DFT results

Task: estimate the PBEsol result for ordered InAs<sub>0.6</sub>Sb<sub>0.4</sub> (C2/m).
Answer: shortest distance between two atoms 2.767 Å

Task: estimate the r2SCAN+D3(BJ) result for Zn substituting for Bi (next to 3 S) in Bi3Te2S (P-3m1) (1 in 18) (remark: doubtful).
Answer: substitution energy -0.06 eV

Task: estimate the PET-OMat-S (machine-learned potential) result for Na<sub>3</sub>AgAu<sub>2</sub>C<sub>6</sub> (C2/m).
Answer: volume 19.0 Å³/atom

Task: estimate the PET-MAD-S 1.6 (machine-learned potential) result for a neutral missing S atom (site 3 of 4) in Ta<sub>2</sub>NbWS<sub>8</sub> (P-6m2) (pure-element reservoirs, 36-atom supercell) (remark: doubtful: it includes the strain energy of another functional's geometry).
Answer: formation energy 3.47 eV